At the B3LYP-D4/C-PCM level, the second reaction intermediate of Si-O bond breaking in the wet etching of SiO2 by aqueous HF2⁻ (cluster model Si(OSiH3)F2-OSiH3) (2 further explicit waters, etchant at 1 mol/L, associative path; at this point: adduct) shows a silicon–oxygen separation along the bond to the leaving group of 1.789 Å.
According to B3LYP-D4/C-PCM, the intermediate in the aqueous cleavage of the Si-O bond of Si(OH)2-O in the ring Si(OH)2O(SiH2O)4 (a cluster model of SiO2) by HO2⁻ (keeping its O-O bond) (3 further explicit waters, etchant at 1 mol/L, associative path; at this point: adduct) has a silicon–oxygen separation along the bond to the leaving group of 1.684 Å.
At the B3LYP-D4/C-PCM level, the first intermediate in the aqueous cleavage of the Si-O bond of Si-OH at a corner of the cage Si4O6, whose other corners bear H (a cluster model of SiO2) by water (3 further explicit waters, in pure water, associative path; at this point: adduct) shows a silicon–oxygen separation along the bond to the leaving group of 1.652 Å.
At the B3LYP-D4/C-PCM level, the third transition state in the aqueous cleavage of the Si-O bond of Si(NH2)2(OH)-OSiH3 (a cluster model of silicon oxynitride) by F⁻ with NH4⁺ (3 further explicit waters, etchant at 1 mol/L, its parts already together, associative path; at this point: Si-F forms) shows a silicon–oxygen separation along the bond to the leaving group of 1.669 Å, an imaginary frequency magnitude of 149 1/cm, a d(Si–F) of the forming bond of 2.497 Å and an angle of the bond being formed to the leaving-group bond of 170 degrees.
According to B3LYP-D4/C-PCM, the first transition state in the aqueous cleavage of the Si-O bond of Si(OH)3-OGa(OH)2(H2O) (a cluster model of a silicate of Ga) by water (helped by H3PO4) (3 further explicit waters, etchant at 1 mol/L, associative path; at this point: Si-O forms and 2 H transfers) has a silicon–oxygen separation along the bond to the leaving group of 1.701 Å, an imaginary frequency magnitude of 615 1/cm, a d(Si–O) of the forming bond of 1.872 Å and an angle of the bond being formed to the leaving-group bond of 85 degrees.
At the B3LYP-D4/C-PCM level, the first intermediate in the aqueous cleavage of the Si-O bond of Si-OH at a corner of the cube Si8O12, whose other corners bear H (a cluster model of SiO2) by HF2⁻ (3 further explicit waters, etchant at 1 mol/L, associative path; at this point: adduct) shows a silicon–oxygen separation along the bond to the leaving group of 1.681 Å, a d(Si–F) of the new bond of 1.748 Å and a ∠(new bond, bond to LG) of 87 degrees.
According to B3LYP-D4/C-PCM, the first transition state in the aqueous cleavage of the Si-O bond of Si(OH)3-OH by HF (6 further explicit waters, etchant at 1 mol/L, associative path; at this point: Si-F forms) has a silicon–oxygen separation along the bond to the leaving group of 1.654 Å, an imaginary frequency magnitude of 175 1/cm, a d(Si–F) of the forming bond of 2.305 Å and an angle of the bond being formed to the leaving-group bond of 79 degrees.
At the B3LYP-D4/C-PCM level, the third intermediate along the hydrolysis pathway of SiO2 in water, modeled as Si-O bond cleavage in the SiF3-OSi(OH)3 cluster (2 further explicit waters, in pure water, associative path; at this point: adduct) shows a silicon–oxygen separation along the bond to the leaving group of 1.872 Å.